DFT results

Compound; Symmetry; System; Theory; Remark; Result
In6 Ni4 Y1; P-6m2; spin-orbit: if heavy; isotropic Eliashberg theory in r²SCAN; -; superconducting temperature by isotropic Eliashberg theory in r2SCAN, with any correction for spin-orbit coupling 0.2 K
Cd1 Cu2 Se2 Si1 Te2; Fmm2; -; HSE06 hybrid DFT; -; calculated least direct gap 1.18 eV
yttrium fluoride; P-3c1; -; r²SCAN0; -; calculated band gap 11.44 eV
Ba3 Bi2 O14 V3; P-1; -; r2SCAN meta-GGA; -; energy of formation -2.54 eV per atom
orthorhombic molybdenum digermanide; -; -; r2SCAN meta-GGA; -; "least Grüneisen parameter of a zone-centre line above 50 cm⁻¹ 0.91; highest zone-centre line's Grüneisen parameter 1.71; highest zone-centre line's slope with pressure 2.98 cm⁻¹ per GPa; highest vibration at Γ, without the longitudinal shift 298 cm⁻¹; highest Raman-active line's slope with pressure 2.94 cm⁻¹ per GPa; bulk modulus under hydrostatic pressure 171 GPa"
Cr1 K1 O7 V2; P2/c; -; r²SCAN+U; -; "density 3.84 g/cm³; energy above competing phases 2 meV/atom"
perovskite calcium zirconium sulfide; -; -; Boltzmann equation in r²SCAN+rVV10; -; "share of the lattice thermal conductivity that is tunnelling between modes at 300 K by the Boltzmann equation in r2SCAN 16.34 %; ratio of the best direction's lattice thermal conductivity to the worst's at 300 K by the Boltzmann equation in r2SCAN 1.11; lattice thermal conductivity in its worst direction at 300 K by the Boltzmann equation in r2SCAN 2.17 W/(m K); mean width of the phonons, as a share of their frequency, at 300 K by the Boltzmann equation in r2SCAN 2.93 %; mean lattice thermal conductivity at 300 K by the Boltzmann equation in r2SCAN 2.30 W/(m K)"
Al1 Ba3 O5; Pnma; -; r2SCAN meta-GGA; -; "shear modulus 32 GPa; Young's modulus 85 GPa"
Mn2 Pd9 Sb1; P4/mmm; -; r2SCAN meta-GGA; -; "largest atomic moment 4.18 μB; magnetisation 0.61 T; size of the spin polarisation at Fermi level 20 %; lead of parallel spins over the best other order 5 meV per magnetic atom"
Li4Sr3Ge2N6; C2/m; -; r²SCANh; without LO-TO splitting; top optical phonon 764 cm⁻¹
monoclinic Cu2SiS3; Cc; temperature: 300, mass of: S, mass: 127.6; Boltzmann equation in r²SCAN+rVV10, with S's mass set to 127.6; -; "mean lattice thermal conductivity at 300 K by the Boltzmann equation in r2SCAN, with one element's mass changed 4.91 W/(m K); lattice thermal conductivity in its best direction at 300 K by the Boltzmann equation in r2SCAN, with one element's mass changed 5.42 W/(m K); lattice thermal conductivity in its worst direction at 300 K by the Boltzmann equation in r2SCAN, with one element's mass changed 4.55 W/(m K); ratio of the best direction's lattice thermal conductivity to the worst's at 300 K by the Boltzmann equation in r2SCAN, with one element's mass changed 1.19; mean lattice thermal conductivity with one isotope of each element at 300 K by the Boltzmann equation in r2SCAN, with one element's mass changed 4.95 W/(m K); mean width of the phonons, as a share of their frequency, at 300 K by the Boltzmann equation in r2SCAN, with one element's mass changed 2.17 %"
zirconium silicon telluride; P4/nmm; -; G₀W₀@r²SCAN; -; "lifetime of electrons at 2 eV by G0W0 9.7 fs; inelastic mean free path of electrons at 2 eV by G0W0 3.9 nm; inelastic mean free path of electrons at 5 eV by G0W0 1.1 nm; lifetime of holes at 2 eV by G0W0 10.2 fs; inelastic mean free path of holes at 2 eV by G0W0 4.1 nm"